Relaxed structures from a DFT study of interstitial He at the perfect screw dislocation in Si (Fd-3m)

They can include metastable forms and reference structures, such as a clean host or a free molecule. Learned potentials proposed many of the starting structures, and made any amorphous part.

The defect in the dipole's cell (HeSi576, charge +2), relaxed in r2SCAN:
577
Lattice="20.3435 -18.8596 1.9249 19.8426 18.8596 -1.9245 0 0 15.3992" pbc="T T T"
Si 28.873 9.84 -0.921
Si 26.636 6.732 -0.679
Si 13.279 8.962 -0.696
Si 26.644 9.082 -0.7
Si 13.274 6.607 -0.625
Si 15.5 9.761 -0.555
Si 24.41 13.012 -0.569
Si 17.759 5.872 -0.459
Si 24.423 5.925 -0.496
Si 19.969 9.037 -0.491
Si 22.19 9.842 -0.523
Si 15.503 12.117 -0.534
Si 22.188 12.203 -0.486
Si 17.719 12.927 -0.46
Si 19.975 6.679 -0.438
Si 17.785 3.516 -0.313
Si 17.701 15.285 -0.345
Si 19.912 16.1 -0.314
Si 19.855 18.453 -0.077
Si 13.567 -0.453 0.048
Si 26.685 -0.373 0.043
Si 15.731 0.361 -0.025
Si 39.067 0.376 -0.03
Si 34.601 3.462 0.038
Si 5.598 0.444 0.073
Si 30.89 3.691 0.127
Si 28.805 0.53 0.343
Si 5.49 2.788 0.349
Si 24.647 -3.507 0.401
Si 13.499 -2.812 0.362
Si 26.867 -2.701 0.545
Si 11.314 -3.7 0.647
Si 7.719 3.511 0.604
Si 11.3 -6.019 0.727
Si 7.709 5.885 0.7
Si 29.14 -6.67 0.833
Si 9.923 6.652 1.049
Si 29.936 6.848 1.014
Si 9.923 9.016 0.966
Si 29.971 9.162 1.006
Si 9.043 -6.667 1.056
Si 31.353 -5.896 1.167
Si 31.335 -3.518 1.248
Si 12.157 9.764 1.184
Si 12.204 2.676 1.348
Si 14.407 5.841 1.343
Si 27.713 6.037 1.261
Si 25.536 9.858 1.268
Si 25.54 12.221 1.312
Si 6.764 -2.66 1.376
Si 27.545 3.714 1.399
Si 16.629 6.637 1.443
Si 23.311 6.706 1.437
Si 16.625 8.993 1.383
Si 23.311 9.066 1.389
Si 18.843 9.8 1.431
Si 14.37 12.926 1.361
Si 4.547 -3.484 1.493
Si 33.561 -2.78 1.457
Si 14.422 3.483 1.495
Si 21.095 5.901 1.497
Si 18.839 12.158 1.46
Si 21.057 12.963 1.458
Si 10.285 -0.549 1.601
Si 18.909 2.732 1.645
Si 25.426 2.789 1.613
Si 21.116 3.542 1.636
Si 21.034 15.319 1.584
Si 33.443 -0.425 1.699
Si 35.68 0.357 1.827
He 32.919 2.187 1.754
Si 23.327 -0.393 1.934
Si 2.2 0.414 1.886
Si 12.403 0.353 1.884
Si 18.986 0.38 1.913
Si 25.488 0.425 1.87
Si 16.779 -0.431 1.957
Si 6.681 -0.335 2.019
Si 19.191 -16.129 2.139
Si 35.582 2.711 2.068
Si 21.391 -15.31 2.181
Si 21.274 -3.547 2.212
Si 16.829 -2.786 2.189
Si 21.353 -12.953 2.323
Si 19.084 -6.706 2.339
Si 14.617 -3.585 2.291
Si 23.482 -2.734 2.264
Si 4.368 3.574 2.275
Si 14.658 -13.054 2.431
Si 16.881 -12.236 2.357
Si 23.568 -12.149 2.403
Si 16.87 -9.872 2.42
Si 23.565 -9.79 2.439
Si 19.091 -9.065 2.379
Si 14.628 -5.941 2.424
Si 21.302 -5.902 2.352
Si 25.789 -6.629 2.514
Si 10.152 -2.771 2.515
Si 12.397 -9.077 2.639
Si 25.784 -8.984 2.578
Si 12.413 -6.731 2.64
Si 28.032 -3.495 2.584
Si 8.819 2.869 2.648
Si 30.857 3.756 2.599
Si 28.023 -5.863 2.702
Si 8.714 0.564 2.926
Si 28.785 0.601 2.864
Si 31.068 6.049 2.868
Si 11.058 5.848 3.039
Si 28.858 9.898 2.987
Si 32.502 -6.743 3.089
Si 7.928 -5.857 3.053
Si 7.943 -3.491 3.158
Si 30.237 -2.761 3.204
Si 28.745 2.918 3.211
Si 11.063 3.482 3.183
Si 13.28 6.633 3.228
Si 26.623 6.75 3.232
Si 13.275 8.995 3.155
Si 26.637 9.105 3.192
Si 15.5 9.779 3.284
Si 22.187 9.835 3.327
Si 15.495 12.138 3.294
Si 24.407 13.001 3.273
Si 34.695 -3.568 3.386
Si 17.755 5.862 3.39
Si 24.41 5.941 3.375
Si 19.971 6.671 3.412
Si 19.968 9.03 3.356
Si 22.187 12.194 3.361
Si 17.714 12.939 3.383
Si 36.914 -2.779 3.504
Si 3.399 -2.72 3.47
Si 15.563 2.697 3.476
Si 17.778 3.505 3.537
Si 24.382 3.585 3.539
Si 17.694 15.298 3.493
Si 19.907 16.105 3.531
Si 22.196 2.765 3.605
Si 36.861 -0.422 3.714
Si 26.758 -0.333 3.745
Si 3.248 -0.379 3.801
Si 15.604 0.354 3.835
Si 32.456 0.382 3.775
Si 39.072 0.382 3.788
Si 19.838 18.457 3.783
Si 13.379 -0.458 3.932
Si 20.097 -0.407 3.867
Si 5.411 0.436 3.887
Si 22.284 0.411 3.85
Si 17.983 -15.35 4.05
Si 22.506 -16.095 4.083
Si 17.947 -3.572 4.128
Si 20.158 -2.761 4.111
Si 30.363 -0.544 4.142
Si 34.463 3.491 4.11
Si 24.635 -3.489 4.248
Si 13.487 -2.802 4.212
Si 5.485 2.795 4.196
Si 18.002 -12.996 4.259
Si 24.689 -12.931 4.33
Si 20.223 -12.187 4.254
Si 20.216 -9.827 4.305
Si 15.751 -6.728 4.334
Si 22.436 -6.661 4.3
Si 17.968 -5.929 4.259
Si 32.203 2.737 4.257
Si 13.513 -12.249 4.431
Si 15.749 -9.088 4.362
Si 22.438 -9.022 4.35
Si 24.657 -5.853 4.398
Si 26.852 -2.665 4.369
Si 26.909 -12.149 4.504
Si 13.53 -9.892 4.502
Si 26.909 -9.795 4.517
Si 11.255 -3.52 4.464
Si 7.665 3.685 4.488
Si 11.26 -5.892 4.569
Si 7.67 6.003 4.564
Si 29.145 -6.685 4.686
Si 29.137 -9.043 4.764
Si 29.97 6.754 4.849
Si 9.927 9.024 4.816
Si 9.032 -6.617 4.946
Si 9.92 6.666 4.893
Si 29.994 9.093 4.852
Si 31.396 -6.016 5.002
Si 31.405 -3.694 5.065
Si 27.767 5.923 5.112
Si 12.156 9.774 5.058
Si 25.515 9.888 5.133
Si 6.775 -2.695 5.2
Si 12.216 2.647 5.226
Si 14.406 5.83 5.19
Si 16.626 8.992 5.221
Si 23.3 9.074 5.25
Si 25.521 12.24 5.176
Si 14.383 12.905 5.214
Si 4.554 -3.502 5.331
Si 33.586 -2.791 5.32
Si 27.734 3.548 5.25
Si 16.629 6.633 5.29
Si 23.299 6.715 5.302
Si 18.846 9.8 5.278
Si 18.843 12.16 5.3
Si 21.063 12.968 5.303
Si 8.694 0.531 5.445
Si 14.433 3.467 5.35
Si 21.086 5.907 5.355
Si 21.045 15.326 5.423
Si 18.892 2.734 5.505
Si 25.528 2.792 5.453
Si 21.094 3.55 5.508
Si 33.649 -0.421 5.607
Si 6.575 -0.372 5.723
Si 18.965 0.38 5.743
Si 25.676 0.443 5.693
Si 35.823 0.363 5.698
Si 16.777 -0.436 5.762
Si 23.456 -0.376 5.778
Si 2.201 0.412 5.776
Si 12.299 0.323 5.879
Si 19.129 -16.125 5.952
Si 21.354 -15.318 6.007
Si 16.821 -2.788 6.031
Si 35.637 2.706 5.981
Si 14.611 -3.593 6.137
Si 21.286 -3.533 6.067
Si 23.501 -2.721 6.123
Si 4.362 3.572 6.115
Si 21.349 -12.961 6.168
Si 16.87 -12.219 6.208
Si 19.092 -9.057 6.231
Si 19.089 -6.697 6.192
Si 21.309 -5.892 6.204
Si 14.644 -13.019 6.309
Si 23.568 -12.16 6.251
Si 16.87 -9.859 6.272
Si 23.562 -9.801 6.286
Si 14.629 -5.949 6.265
Si 25.788 -9.018 6.421
Si 12.405 -6.728 6.442
Si 25.785 -6.655 6.357
Si 28.008 -3.502 6.404
Si 8.829 2.754 6.354
Si 31.111 3.49 6.437
Si 12.401 -9.086 6.46
Si 28.008 -5.87 6.543
Si 10.161 -2.881 6.511
Si 31.128 5.859 6.642
Si 30.361 -0.574 6.658
Si 10.265 -0.575 6.783
Si 28.877 9.845 6.829
Si 7.906 -5.838 6.935
Si 30.257 -2.885 6.916
Si 11.04 5.842 6.881
Si 32.502 -6.732 6.983
Si 11.031 3.475 7.003
Si 26.639 6.742 7.037
Si 13.28 8.961 6.999
Si 26.644 9.091 7.015
Si 7.91 -3.479 7.051
Si 28.912 2.777 7.141
Si 13.274 6.607 7.072
Si 15.503 9.756 7.129
Si 15.51 12.108 7.137
Si 24.405 13.016 7.14
Si 34.717 -3.601 7.231
Si 17.758 5.875 7.245
Si 24.428 5.932 7.217
Si 19.966 9.04 7.212
Si 22.186 9.846 7.187
Si 22.184 12.206 7.218
Si 17.723 12.923 7.23
Si 3.418 -2.721 7.31
Si 15.576 2.704 7.34
Si 19.974 6.681 7.271
Si 17.713 15.279 7.338
Si 36.926 -2.791 7.36
Si 22.232 2.767 7.444
Si 17.783 3.519 7.401
Si 24.44 3.575 7.377
Si 19.922 16.097 7.375
Si 32.41 0.326 7.511
Si 36.891 -0.44 7.604
Si 19.873 18.45 7.604
Si 3.381 -0.377 7.654
Si 20.081 -0.405 7.696
Si 26.668 -0.37 7.729
Si 15.732 0.361 7.678
Si 22.287 0.41 7.659
Si 39.078 0.381 7.655
Si 13.568 -0.453 7.75
Si 5.604 0.438 7.767
Si 22.494 -16.092 7.915
Si 18.017 -15.341 7.915
Si 17.94 -3.566 7.976
Si 20.152 -2.757 7.957
Si 28.787 0.541 8.002
Si 5.497 2.784 8.034
Si 34.53 3.467 7.996
Si 18.005 -12.987 8.104
Si 20.224 -12.184 8.099
Si 22.437 -6.665 8.149
Si 17.962 -5.925 8.109
Si 24.646 -3.506 8.099
Si 13.5 -2.813 8.064
Si 24.689 -12.932 8.186
Si 20.218 -9.825 8.152
Si 15.748 -9.087 8.217
Si 22.439 -9.023 8.197
Si 15.743 -6.727 8.187
Si 24.659 -5.865 8.244
Si 26.866 -2.698 8.242
Si 32.316 2.641 8.226
Si 13.517 -12.234 8.291
Si 7.723 3.509 8.295
Si 26.903 -12.132 8.4
Si 13.519 -9.868 8.359
Si 26.906 -9.782 8.392
Si 11.303 -6.021 8.433
Si 11.315 -3.701 8.35
Si 7.709 5.882 8.397
Si 29.143 -6.676 8.531
Si 29.141 -9.039 8.614
Si 9.922 6.648 8.747
Si 30.03 6.643 8.663
Si 9.922 9.01 8.664
Si 30.026 9.013 8.684
Si 9.046 -6.662 8.788
Si 31.36 -5.913 8.866
Si 31.361 -3.542 8.949
Si 27.767 6.004 8.939
Si 12.156 9.753 8.884
Si 12.198 2.676 9.049
Si 27.794 3.686 9.047
Si 14.403 5.842 9.043
Si 25.539 9.856 8.982
Si 25.539 12.221 9.02
Si 6.761 -2.66 9.088
Si 16.624 6.641 9.142
Si 16.62 8.998 9.08
Si 23.313 9.067 9.098
Si 18.838 9.803 9.132
Si 14.393 12.863 9.05
Si 4.542 -3.48 9.198
Si 33.606 -2.848 9.161
Si 14.415 3.483 9.197
Si 21.102 5.903 9.204
Si 23.32 6.706 9.15
Si 18.834 12.16 9.16
Si 21.051 12.967 9.16
Si 10.282 -0.549 9.305
Si 25.596 2.794 9.291
Si 21.029 15.322 9.285
Si 33.532 -0.513 9.401
Si 18.916 2.734 9.357
Si 21.129 3.544 9.357
Si 35.744 0.338 9.53
Si 23.344 -0.382 9.636
Si 2.214 0.414 9.575
Si 12.401 0.352 9.585
Si 18.987 0.381 9.618
Si 25.512 0.431 9.574
Si 16.78 -0.433 9.66
Si 6.677 -0.335 9.726
Si 19.188 -16.123 9.791
Si 35.763 2.693 9.8
Si 21.39 -15.306 9.85
Si 21.28 -3.541 9.912
Si 16.828 -2.788 9.891
Si 21.348 -12.951 10.016
Si 19.087 -6.701 10.039
Si 14.616 -3.592 9.993
Si 23.491 -2.727 9.963
Si 4.382 3.575 9.957
Si 16.879 -12.225 10.061
Si 23.565 -12.148 10.098
Si 16.873 -9.865 10.123
Si 23.564 -9.789 10.136
Si 19.094 -9.061 10.08
Si 14.629 -5.949 10.126
Si 21.306 -5.897 10.052
Si 14.657 -13.032 10.158
Si 25.791 -6.63 10.211
Si 10.149 -2.771 10.216
Si 12.413 -9.098 10.34
Si 25.784 -8.985 10.276
Si 12.414 -6.748 10.342
Si 28.045 -3.498 10.277
Si 8.812 2.869 10.348
Si 28.027 -5.866 10.398
Si 31.232 3.439 10.422
Si 28.818 0.562 10.52
Si 31.176 5.81 10.527
Si 8.71 0.565 10.63
Si 11.055 5.847 10.739
Si 28.906 9.793 10.672
Si 32.506 -6.758 10.79
Si 7.932 -5.864 10.775
Si 7.943 -3.493 10.871
Si 30.261 -2.781 10.893
Si 28.963 2.855 10.895
Si 11.056 3.482 10.883
Si 13.277 6.631 10.93
Si 26.671 6.711 10.922
Si 13.273 8.993 10.859
Si 26.662 9.069 10.884
Si 15.5 9.77 10.993
Si 22.183 9.839 11.028
Si 15.498 12.124 11.01
Si 24.402 13.004 10.974
Si 34.748 -3.657 11.063
Si 17.75 5.866 11.09
Si 24.447 5.925 11.071
Si 19.968 6.675 11.112
Si 19.963 9.033 11.057
Si 22.181 12.198 11.063
Si 17.715 12.931 11.091
Si 36.944 -2.81 11.199
Si 3.393 -2.716 11.173
Si 15.556 2.695 11.175
Si 17.768 3.508 11.235
Si 24.492 3.568 11.222
Si 17.698 15.288 11.207
Si 19.907 16.102 11.24
Si 22.268 2.765 11.298
Si 36.923 -0.456 11.405
Si 26.787 -0.343 11.439
Si 32.596 0.237 11.438
Si 3.244 -0.376 11.503
Si 15.6 0.352 11.534
Si 39.12 0.37 11.48
Si 19.843 18.453 11.498
Si 13.375 -0.462 11.631
Si 20.107 -0.404 11.568
Si 5.407 0.441 11.589
Si 22.299 0.412 11.553
Si 22.526 -16.094 11.75
Si 18.108 -15.343 11.749
Si 17.951 -3.571 11.828
Si 20.163 -2.758 11.811
Si 30.425 -0.555 11.784
Si 34.724 3.477 11.772
Si 24.643 -3.488 11.944
Si 13.484 -2.808 11.912
Si 5.477 2.798 11.895
Si 18.014 -12.99 11.961
Si 24.69 -12.931 12.023
Si 20.232 -12.179 11.955
Si 20.223 -9.821 12.005
Si 22.444 -9.018 12.049
Si 15.753 -6.731 12.037
Si 22.44 -6.658 11.998
Si 17.971 -5.928 11.96
Si 13.545 -12.253 12.149
Si 15.756 -9.091 12.069
Si 24.662 -5.852 12.096
Si 26.863 -2.672 12.063
Si 32.629 2.514 12.072
Si 26.91 -12.15 12.201
Si 13.539 -9.898 12.216
Si 26.908 -9.797 12.215
Si 11.252 -3.529 12.162
Si 7.659 3.686 12.188
Si 11.262 -5.905 12.265
Si 7.668 6.004 12.264
Si 29.143 -6.694 12.385
Si 29.135 -9.05 12.462
Si 9.925 9.023 12.518
Si 30.034 8.959 12.547
Si 9.054 -6.689 12.636
Si 30.047 6.563 12.567
Si 9.918 6.666 12.594
Si 31.393 -6.034 12.703
Si 31.41 -3.717 12.764
Si 27.802 5.878 12.814
Si 12.153 9.772 12.762
Si 25.524 9.874 12.815
Si 6.768 -2.686 12.9
Si 12.21 2.647 12.925
Si 14.404 5.829 12.891
Si 16.622 8.994 12.932
Si 23.306 9.067 12.939
Si 25.527 12.229 12.864
Si 14.383 12.887 12.938
Si 4.549 -3.498 13.034
Si 33.642 -2.944 12.991
Si 14.426 3.466 13.049
Si 27.887 3.511 12.956
Si 21.091 5.904 13.044
Si 16.625 6.635 12.993
Si 23.308 6.707 12.985
Si 18.843 9.801 12.981
Si 18.84 12.16 13.009
Si 21.059 12.969 13.008
Si 8.689 0.534 13.149
Si 21.041 15.328 13.133
Si 33.764 -0.633 13.234
Si 18.898 2.732 13.188
Si 25.634 2.778 13.154
Si 21.105 3.546 13.178
Si 6.569 -0.364 13.427
Si 35.879 0.325 13.372
Si 18.964 0.379 13.438
Si 25.709 0.43 13.396
Si 16.776 -0.438 13.46
Si 23.476 -0.375 13.478
Si 2.203 0.412 13.485
Si 19.251 -16.134 13.631
Si 12.296 0.323 13.577
Si 35.886 2.692 13.613
Si 21.436 -15.313 13.695
Si 16.82 -2.791 13.729
Si 14.609 -3.599 13.837
Si 21.293 -3.531 13.766
Si 23.51 -2.72 13.821
Si 4.367 3.575 13.827
Si 21.365 -12.957 13.865
Si 16.884 -12.219 13.921
Si 23.579 -12.154 13.949
Si 19.1 -9.054 13.933
Si 19.093 -6.695 13.893
Si 21.313 -5.889 13.904
Si 14.666 -13.039 14.026
Si 16.879 -9.859 13.979
Si 23.568 -9.797 13.986
Si 14.625 -5.957 13.966
Si 25.793 -9.015 14.12
Si 12.4 -6.738 14.142
Si 25.787 -6.654 14.056
Si 28.008 -3.504 14.1
Si 8.822 2.756 14.057
Si 12.399 -9.098 14.16
Si 28.009 -5.87 14.241
Si 10.16 -2.882 14.206
Si 30.357 -0.565 14.302
Si 10.263 -0.576 14.48
Si 32.588 2.502 14.508
Si 7.911 -5.852 14.604
Si 30.253 -2.871 14.599
Si 11.039 5.843 14.582
Si 31.098 5.883 14.571
Si 32.498 -6.734 14.691
Si 7.912 -3.489 14.734
Si 11.027 3.476 14.705
Si 34.716 -3.625 14.967
Si 3.414 -2.719 15.015
Si 32.49 0.203 14.994
Si 15.577 2.704 15.033
Si 28.783 2.801 15.048
Si 24.424 3.567 15.031
Si 36.92 -2.799 15.073
Si 22.218 2.761 15.114
Si 36.879 -0.446 15.322
Si 22.285 0.405 15.349
Si 3.376 -0.375 15.365
Si 20.079 -0.408 15.39
Si 22.504 -16.093 15.636
Si 18.194 -15.338 15.589
Si 17.939 -3.569 15.674
Si 20.151 -2.761 15.654
Si 18.036 -12.99 15.805
Si 20.245 -12.176 15.8
Si 22.439 -6.663 15.849
Si 17.96 -5.928 15.809
Si 24.691 -12.929 15.888
Si 20.229 -9.821 15.853
Si 15.741 -9.093 15.919
Si 22.447 -9.02 15.897
Si 15.74 -6.731 15.887
Si 24.66 -5.865 15.944
Si 13.491 -12.245 16.011
Si 26.905 -12.129 16.102
Si 13.507 -9.874 16.06
Si 26.907 -9.779 16.094
Si 29.141 -9.034 16.316
